CdZn2HgSe3Te (Cc) by DFT-r2SCAN => heat of formation -0.58 eV/atom